cubic Mo<sub>4</sub>Co<sub>2</sub>C (Fd-3m, cubic)
functional: r2SCAN + spin-orbit coupling
μ₀M_spin: 0.24 T

tetragonal LaMg<sub>8</sub>Cu<sub>4</sub> (I4/mmm, tetragonal)
functional: DFT (r2SCAN)
absolute value of eQV_zz/h at the copper nucleus: 12.2 MHz
highest Cu NQR frequency: 6.38 MHz

TiPtCuGa (F-43m)
functional: DFT (r2SCAN)
imaginary part of the interband dielectric function at 0.5 eV: 0.04
imaginary part of the interband dielectric function at 0.75 eV: 0.08
imaginary part of the interband dielectric function at 1 eV: 6.4
imaginary part of the interband dielectric function at 1.25 eV: 48
imaginary part of the interband dielectric function at 1.5 eV: 43
imaginary part of the interband dielectric function at 2 eV: 19

tetragonal CaScBi (I4/mmm, tetragonal)
functional: r2SCAN+rVV10
calcium 3d density of states at the Fermi energy per eV per calcium atom: 0.27
scandium 3d density of states at the Fermi energy per eV per scandium atom: 0.92
bismuth 6s density of states at the Fermi energy per eV per bismuth atom: 0.004
bismuth 6p density of states at the Fermi energy per eV per bismuth atom: 0.055

monoclinic Na<sub>3</sub>Au<sub>2</sub>Sn<sub>4</sub> (C2/m, monoclinic)
functional: DFT (r2SCAN)
intraband plasma frequency: 3.15 eV
v<sub>F</sub>,rms: 6.87 ×10⁵ m/s
figure of merit ρ<sub>0λ</sub>: 36.2 ×10⁻¹⁶ Ω m²
lowest Drude plasma frequency: 1.99 eV
ω<sub>p</sub>,max: 4.03 eV
ρ × λ (best axis): 21.9 ×10⁻¹⁶ Ω m²

rhombohedral Ti<sub>3</sub>Co<sub>4</sub>Zn (R-3m, rhombohedral)
functional: DFT (r2SCAN)
B<sub>0</sub>: 167 GPa

cubic CsK<sub>4</sub>Cu<sub>3</sub>F<sub>12</sub> (Im-3, cubic)
functional: DFT (r2SCAN)
saturation magnetisation μ_0M_s: 0.066 T
spin polarization of the density of states at the Fermi level: 100 %

triclinic CaNbO<sub>4</sub> (P-1, triclinic)
functional: DFT (r2SCAN)
modulus of rigidity: 38.6 GPa
Young's modulus: 102 GPa
Poisson coefficient: 0.33
crystallographic density D<sub>x</sub>: 3.86 g cm⁻³
modulus of hydrostatic compression: 86.9 GPa
elastic anisotropy index Aᵁ: 3.8

tetragonal Y<sub>2</sub>ScGa<sub>9</sub> (P4/mmm, tetragonal)
functional: DFT (r2SCAN)
spectral width of the indefinite-permittivity range: 0.00 eV
avg. Im ε<sub>inter</sub> for λ from 800 to 2500 nm: 33

triclinic KZrF<sub>5</sub> (P-1, triclinic)
functional: r2SCAN shifted to the HSE06 gap
index of refraction at 589 nm for light polarized 45° from the c-axis: 1.52
principal refractive index at 589 nm (57° from a): 1.53
principal refractive index at 589 nm (33° from a): 1.57

orthorhombic C<sub>8</sub>H<sub>4</sub>F<sub>3</sub>NO<sub>3</sub> (Pnma, orthorhombic)
functional: r2SCAN+rVV10
N 2p orbital occupancy per atom: 2.0
barycentre of the filled part of the N 2p band referenced to the valence band edge E<sub>v</sub>: -7.10 eV
F 2p orbital occupancy per atom: 5.2
barycentre of the filled part of the F 2p band referenced to the valence band edge E<sub>v</sub>: -4.99 eV

Ho2Au (Pnma)
functional: DFT (r2SCAN)
modulus of rigidity: 25.6 GPa
Young's modulus: 68.5 GPa
Poisson coefficient: 0.34
crystallographic density D<sub>x</sub>: 11.5 g cm⁻³
modulus of hydrostatic compression: 69.5 GPa
elastic anisotropy index Aᵁ: 0.87